compound, space group, case, theory, remark, result
CSe2 (carbon diselenide), "Pbcn, No. 60", at 6 GPa, HSE06+D3(BJ), doubtful, hole conductivity effective mass (directional harmonic mean) 0.332 mₑ
Li2BeSiTe4, "P1, No. 1", "biaxial ε∥ = +1.5%, (001) plane", PBEsol+D3, doubtful, hole conductivity effective mass (directional harmonic mean) 0.623 mₑ
Ta4Os2NiPdSn4, I-4, "+3% biaxial strain in the (001) plane, other dimensions held", r2SCAN, doubtful, hole conductivity effective mass (directional harmonic mean) 0.848 mₑ
C32H22Br2O2, P-1, -, HSE06+D3(BJ), doubtful, hole conductivity effective mass (directional harmonic mean) 1.436 mₑ
Pb3Nb2O8, R-3m, -, SG4, -, hole conductivity effective mass (directional harmonic mean) 0.879 mₑ
monoclinic AgCNS, -, "biaxial ε∥ = -0.5%, (100) plane", r2SCAN, -, hole conductivity effective mass (directional harmonic mean) 1.354 mₑ; energy relative to the unstrained structure 0.086 meV atom⁻¹; half-trace of the in-plane stress tensor (compression negative) -0.080 GPa
ordered MgSe0.5S0.5, "P-4m2, No. 115", uniaxial strain ∥ [100]: -2%, GLLB-SC, doubtful, hole conductivity effective mass (directional harmonic mean) 0.722 mₑ
Ag2Cr2SnS6, C2, -, r2SCAN, -, hole conductivity effective mass (directional harmonic mean) 1.346 mₑ; largest single-site spin moment (m_max) 3.019 μ_B; energy relative to the C2/m ordering with 67% unlike pairs -0.501 meV atom⁻¹
ordered Mg0.5Zn0.5Se, "P3m1, No. 156", uniaxial strain ∥ [0001]: +3%, r2SCAN, -, hole conductivity effective mass (directional harmonic mean) 0.444 mₑ; energy relative to the unstrained structure 5.564 meV atom⁻¹; σ_uniaxial (tensile > 0) 2.530 GPa
K5AgO2Se, "P4/mmm, No. 123", uniaxial strain ∥ [001]: +1%, r2SCAN, doubtful, hole conductivity effective mass (directional harmonic mean) 2.321 mₑ
Pb2SnTiO6, Fm-3m, +2.25% biaxial strain in the (001) plane, LDA, -, hole conductivity effective mass (directional harmonic mean) 0.471 mₑ
C27H22N2O, "P-1, No. 2", -, LDA, -, hole conductivity effective mass (directional harmonic mean) 2.548 mₑ